First-principles data

Within r2SCAN+rVV10, the reaction N-H* + SiH2I2 → N-SiHI2* + H2 (first ligand exchange) on β-Si₃N₄(0001) functionalized with 6.0 NH₂ and 6.0 NH per square nanometer (simulation cell of area 1.50 nm²) is found to have a top of the slab's occupied states referenced to vacuum before the step of -4.24 eV, an E_LUMO of the slab vs. vacuum (before the step) of -0.54 eV and a Δμz per cell at the TS relative to the surface before reaction (z along the outward normal) of -0.81 e Å.
Within r2SCAN+rVV10, the reaction H2(g) → H* + H* (dissociative adsorption; H goes to the Al rest atom and H to the Al adatom) at an adatom and the nearest rest atom (bare Al and bare Al) on clean AlN(0001) slab with Al adatoms in 2×2 periodicity (simulation cell of area 1.00 nm²) (remark: its k-points omit Γ, so the gap may be too wide) is found to have a top of the slab's occupied states referenced to vacuum before the step of -4.51 eV and an E_LUMO of the slab vs. vacuum (before the step) of -3.00 eV.
Within r2SCAN+rVV10, the etch step (*O)3Si(SH) + HCl(g) → (*O)2SiCl(SH) + *OH (HCl breaking the Si-O back bond) on α-cristobalite SiO2(101) with 4.9 single silanols per nm² (1.63 nm² cell) is found to have a highest occupied orbital energy of the initial slab on the absolute vacuum scale of -7.30 eV, an energy of the lowest unoccupied state of the initial slab, referenced to vacuum of -1.63 eV and a transition-state shift in the cell's outward dipole moment, referenced to the surface before the step of -0.28 e Å.
initially bare anatase TiO2(101), after replacing 0.9 O per nm² by 2 F each (1.16 nm² cell) was studied in r2SCAN+rVV10, where its highest occupied energy level of the slab with respect to vacuum equals -8.11 eV and its E_LUMO − E_vac of the slab equals -5.37 eV.
Within r2SCAN+rVV10, an inhibitor layer of butanethiol (bound by BuSH + OH* → C4H9S* + H2O) on amorphous Ta₂O₅ with 4.7 OH/nm² (1.27 nm² slab cell, inhibitor loading 0.8 molecules/nm²) (remark: one patch of a glass that a learned potential made; the slab has a lower form) is found to have a vacuum-aligned highest occupied level of the slab of -5.38 eV and an E_CBM − E_vac of the slab of -3.01 eV.
Within r2SCAN+rVV10, the etch step *Ga + *NH + HCl(g) + H2O(g) → *Ga-Cl + *NH-H + H2O(g) (HCl splitting its H-Cl bond over Ga and NH, with H2O as the proton's relay) on GaN(101̄0) with coadsorbed OH (one on each surface Ga) and H (one on each surface N) (in-plane cell area of 0.99 nm²) is found to have a highest occupied orbital energy of the initial slab on the absolute vacuum scale of -6.52 eV, an energy of the lowest unoccupied state of the initial slab, referenced to vacuum of -3.64 eV and a transition-state shift in the cell's outward dipole moment, referenced to the surface before the step of -0.21 e Å.
fluorinated monoclinic HfO2(-111), with 18.3 F per nm² (in a rebuilt form of the surface, 1.31 nm² cell) was studied in r2SCAN+rVV10 (remark: the surface has many rebuilt forms, and lower ones may exist; the surface is metastable, as it has a lower form), where its highest occupied energy level of the slab with respect to vacuum equals -9.90 eV and its E_LUMO − E_vac of the slab equals -4.78 eV.
The etch step (*Si)2SiF2 + HF(g) → (*Si)SiF3 + *SiH (HF breaking the Si-Si back bond; once the site has reacted with 1 F2) on Si₀.₅Ge₀.₅(100)-(2×1):F (one F per dimer atom) (central Si, starting bonds to F/F/Si/Si = 1.59/1.59/2.33/2.34 Å, dissociation of the 2.34 Å bond, 1.22 nm² per cell) was studied in r2SCAN+rVV10 (remark: its k-points omit Γ, so the gap may be too wide; one random arrangement of the alloy), where its highest occupied orbital energy of the initial slab on the absolute vacuum scale equals -7.05 eV and its energy of the lowest unoccupied state of the initial slab, referenced to vacuum equals -5.56 eV.
The etch step (*Si)2(*SiH)Si(NH2) + HCl(g) → (*Si)2(*SiH)SiCl + NH3(g) (HCl replacing NH2) on Si(100)-(2×1) fully covered by NH₂–Si–Si–H dimers, all oriented the same way within the row (in-plane cell area of 1.18 nm²) was studied in r2SCAN+rVV10 (remark: its k-points omit Γ, so the gap may be too wide), where its highest occupied orbital energy of the initial slab on the absolute vacuum scale equals -4.54 eV, its energy of the lowest unoccupied state of the initial slab, referenced to vacuum equals -3.02 eV, its vacuum-referenced energy of the slab's highest occupied state after reaction and desorption of any volatile product equals -4.82 eV and its vacuum-aligned lowest unoccupied level of the product slab, free of gaseous products equals -3.26 eV.
Within r2SCAN+rVV10, aminated monoclinic HfO2(001), with 3.8 bridging NH2 and 3.8 bridging OH per nm², after adsorbing 1.9 HF per nm² (1.05 nm² cell) (remark: a rebuilt layer, which a real surface needn't reach; the starting surface has a lower form) is found to have a highest occupied energy level of the slab with respect to vacuum of -5.23 eV and an E_LUMO − E_vac of the slab of -1.09 eV.
1L-MoS₂ after adsorption of 2.9 O/nm² (cell area 1.40 nm²) was studied in r2SCAN+rVV10 (remark: this coverage is unstable against its neighbours, or a lower structure was missed), where its highest occupied energy level of the slab with respect to vacuum equals -7.12 eV and its E_LUMO − E_vac of the slab equals -5.45 eV.
the initially bare (0001) surface of α-Al₂O₃ after O → 2 F exchange at 0.7 O sites per nm² (cell area 1.37 nm²) was studied in HSE06//r2SCAN+rVV10, where its highest occupied energy level of the slab with respect to vacuum equals -7.81 eV and its E_LUMO − E_vac of the slab equals -1.72 eV.
Within HSE06//r2SCAN+rVV10, initially clean Ge(100)-p(2×2) with buckled dimers after adsorption of 4.7 HCl molecules per nm² (cell area 1.28 nm²) (remark: a rebuilt layer, which a real surface needn't reach; r2SCAN+rVV10 missed its lab check on level shifts) is found to have a highest occupied energy level of the slab with respect to vacuum of -6.28 eV and an E_LUMO − E_vac of the slab of -4.43 eV.
The reaction H2S(g) → SH* + H* (dissociative adsorption; SH goes to the In atom and H to the P atom) at two bonded surface atoms (bare In and bare P) on clean InP(110) (1.47 nm² cell) was studied in r2SCAN+rVV10 (remark: its k-points omit Γ, so the gap may be too wide), where its top of the slab's occupied states referenced to vacuum before the step equals -5.61 eV and its E_LUMO of the slab vs. vacuum (before the step) equals -3.66 eV.
Within HSE06//r2SCAN+rVV10, initially clean w-ZnO(101̄0) after exchanging 8.9 O per nm² for 2 F each (cell area 1.34 nm²) is found to have a highest occupied energy level of the slab with respect to vacuum of -8.65 eV and an E_LUMO − E_vac of the slab of -5.96 eV.
Within r2SCAN+rVV10, the etch step *Mg + *OH + HCl(g) → *Mg-Cl + H2O(g) (HCl turning OH into H2O; once the site has reacted with 1 HCl) on bare MgO(100) (1.41 nm² cell) is found to have a vacuum-referenced energy of the slab's highest occupied state after reaction and desorption of any volatile product of -5.97 eV, a vacuum-aligned lowest unoccupied level of the product slab, free of gaseous products of -2.60 eV and a change in supercell dipole along the outward surface normal, from the pre-reaction surface to the post-reaction surface free of gaseous products of -0.33 e Å.
Within r2SCAN+rVV10, a neutral Bi atom on Si's site in H:Si(001)-2×1 (simulation cell of area 2.36 nm²) (remark: its k-points omit Γ, so the gap may be too wide; the dopant has lost some of that site's bonds) is found to have a highest occupied level of the slab (with Bi in the top atomic layer, relative to vacuum) of -4.97 eV and a lowest unoccupied level of the slab (with Bi in the top atomic layer, relative to vacuum) of -3.86 eV.
A full inhibitor layer of ethanol (bound by EtOH + OH* → C2H5O* + H2O) on amorphous WO₃, OH coverage 4.1 nm⁻² (native WOx model) (1.46 nm² slab cell, inhibitor loading 3.4 molecules/nm²) was studied in r2SCAN+rVV10 (remark: another form might fill its gaps; one patch of a glass that a learned potential made; this layer may not form), where its vacuum-aligned highest occupied level of the slab equals -6.83 eV and its E_CBM − E_vac of the slab equals -4.09 eV.
Within r2SCAN+rVV10, a neutral C atom on Si's site in clean Si(001)-2×1, strained by −1.5% in its plane (simulation cell of area 2.29 nm²) (remark: its k-points omit Γ, so the gap may be too wide) is found to have a highest occupied level of the slab (with C in the fourth atomic layer (between the dimer rows), relative to vacuum) of -5.33 eV, a lowest unoccupied level of the slab (with C in the fourth atomic layer (between the dimer rows), relative to vacuum) of -4.71 eV, a highest occupied level of the slab (with C in the fourth atomic layer (under a dimer row), relative to vacuum) of -5.30 eV and a lowest unoccupied level of the slab (with C in the fourth atomic layer (under a dimer row), relative to vacuum) of -4.70 eV.
the 5-coordinated surface site of ScF₃ (100) (cell area 1.62 nm²) was studied in HSE06-D3(BJ)//r2SCAN+rVV10, where its highest occupied energy level of the slab with respect to vacuum equals -11.18 eV and its E_LUMO − E_vac of the slab equals -3.52 eV.
Within HSE06-D3(BJ)//r2SCAN+rVV10, GaF₃(011̄2) with a single GaF₃ unit added (cell area 2.01 nm²) is found to have a highest occupied energy level of the slab with respect to vacuum of -11.37 eV and an E_LUMO − E_vac of the slab of -5.35 eV.
Within r2SCAN+rVV10, an inhibitor layer of aniline (bound by aniline + OH* → C6H6N* + H2O) on wurtzite CoO(0001) with 5.7 bridging OH per nm² (a model of cobalt's native oxide) (1.40 nm² cell, 0.7 molecules per nm²) is found to have a vacuum-aligned highest occupied level of the slab of -4.06 eV and an E_CBM − E_vac of the slab of -3.15 eV.